DFT results

LDA gives a (100) slab of gallium aluminum arsenide GaAlAs₂ in No. 44 (5.6 Å thin film) (remark: doubtful: it includes the strain energy of another functional's geometry) a specific surface energy of 0.59 J/m².
vdW-DF-cx predicts that gold in No. 12 has a density of states within about 0.4 eV of the Fermi energy of 0.291 states/eV per atom.
r2SCAN gives intermetallic Cr₂Rh₅ (001) in No. 15 (13.5 Å thin film) (remark: doubtful) a magnetization M of 0.47 μB/atom.
HSE06 gives the palladium bismuth sulfide PdBiS in No. 198 a density of states within about 0.4 eV of the Fermi energy of 0.320 states/eV per atom.
r²SCAN+rVV10 gives the thorium lead bromide ThPbBr₆ in No. 163 a formation energy of -1.82 eV per atom.
PBEsol predicts that intermetallic TaNi₆Cu₅ in No. 10 has a formation energy of -0.07 eV per atom.
LDA gives the Hᵢ× defect in magnesium silver fluoride MgAgF₄ in No. 14 (supercell of 24 atoms) a density of states within about 0.4 eV of the Fermi energy of 0.300 states/eV per atom.
r²SCAN+rVV10 predicts that magnesium acetylide (100) in No. 136 (3.9 Å thin film) has a CBM depth below vacuum of 3.23 eV.
r²SCAN+D3(BJ) gives a sheet of WMoS3Te in Pm (1 layer) a cleavage energy of 0.41 J/m².
LDA gives hcp Ni in P63/mmc a density of states within about 0.4 eV of the Fermi energy of 1.698 states/eV per atom, a spin polarisation near the Fermi level of -64.88 % and a maximum atom-resolved spin moment of 0.632 μ_B. In experiments on Ni (fcc, Fm-3m), the ordered moment is 0.6 μB (for Ni, 0 K, neutron diffraction).
PET-OMat-S (machine-learned potential) gives intermetallic IrCo₂Ag in No. 166 (remark: without LO-TO splitting) a top zone-centre optical mode of 266 1/cm.
PBEsol predicts that the (11-20) surface of Ba2ZnAl in R3m (4.5 Å film) has a work function Φ of 2.58 eV.
WC gives the Hg(B) defect in RbZn₂BO₃Cl₂ in No. 155 (1 in every 4 substituted) a total spin moment ms of the cell of 1 μ_B and a maximum atom-resolved spin moment of 0.286 μ_B.
vdW-DF-C09 gives the Hf(Ti) defect (site 1 of 2) in titanium trialuminide in No. 139 (x_Hf = 12.5%) a density of states within about 0.4 eV of the Fermi energy of 0.375 states/eV per atom.
PET-MAD-S 1.6 (machine-learned potential) gives a (100) slab of cesium rubidium calcium chloride CsRbCaCl₄ in No. 107 (13.3 Å thin film) a specific surface energy of 0.20 J/m².
HISS gives a sheet of SrBiSe2F in P4/nmm (1 layer) a CBM depth below vacuum of 4.39 eV.
r2SCAN predicts that lutetium scandate (112̄0) in No. 194 (7.0 Å thin film) has a valence band maximum below the vacuum level of 5.02 eV.
r²SCAN+SOC gives intermetallic HfIn₂ in No. 141 a calculated electronic band gap of 0.00 eV.
PBEsol predicts that Fe substituting for Ni (site 1 of 5) in TaNi14Ga in P4/mmm (1 in 28) has a substitution energy E_sub of -0.52 eV.
MACE-MPA-0+D3(BJ) (machine-learned potential) gives the Y(Mg)× defect in intermetallic MgYHgTl in No. 216 (32-atom cell, chemical potentials of the pure elements) an E_f of -0.12 eV.
PBEsol gives the barium lead copper telluride BaPb₃Cu₄Te₈ in No. 107 (remark: doubtful: the cell and its end members may not have kept one structure) an energy relative to the composition-weighted average of BaCuTe₂ and PbCuTe₂ in their P4/nmm forms of -3.434 meV atom⁻¹.
optB88-vdW predicts that intermetallic Pt₂Pd₈Sn (001) in No. 12 (11.9 Å thin film) (remark: doubtful: it includes the strain energy of another functional's geometry) has a specific surface energy of 2.13 J/m².
r2SCAN predicts that intermetallic TaW₆ in No. 148 has a formation energy of -0.05 eV per atom.
HISS+SOC predicts that a (010) slab of potassium bismuth oxide K₃BiO₄ in No. 2 (12.3 Å thin film) has a calculated electronic band gap of 3.57 eV.
LAK predicts that intermetallic Nb₄W₅Mo in No. 123 has a density of states within about 0.4 eV of the Fermi energy of 0.605 states/eV per atom.
PBEsol gives a (101) slab of zirconium aluminum arsenide Zr₄AlAs in No. 124 (6.3 Å thin film) a specific surface energy of 1.92 J/m².
PBEsol gives Cs₂NbCl₄Br₂ in No. 139 a formation energy of -1.65 eV per atom.
HSE06 predicts that the Cr(In)× defect in intermetallic CrAu₆In in No. 123 (supercell of 32 atoms) (remark: not the ground state) has a density of states within about 0.4 eV of the Fermi energy of 0.292 states/eV per atom, a spin polarisation near the Fermi level of 2.32 %, a total spin moment ms of the cell of 22.57 μ_B and a maximum atom-resolved spin moment of 4.201 μ_B.
GFN1-xTB (tight binding) gives the B(C) defect (site 1 of 2) in GeSi₁₁C₂ in No. 8 (1 in every 6 substituted) a density of states within about 0.4 eV of the Fermi energy of 0.193 states/eV per atom.
SevenNet-0 (machine-learned potential) gives the Pb(Mg) defect in intermetallic MgAg₂Zn in No. 225 (1 in every 8 substituted) a substitution energy E_sub of 1.24 eV.
vdW-DF-cx predicts that intermetallic MnFe₃Co₂ (100) in No. 65 (7.9 Å thin film) (remark: doubtful: it includes the strain energy of another functional's geometry) has a specific surface energy of 3.21 J/m².
vdW-DF3-opt2 gives Au₂Cu₂AlIn₃Te₈ in No. 5 (remark: doubtful: it includes the strain energy of another functional's geometry) an energy relative to the composition-weighted average of AuCuIn₂Te₄ and AuCuAl₂Te₄ in their I4̄ forms of 5.868 meV atom⁻¹.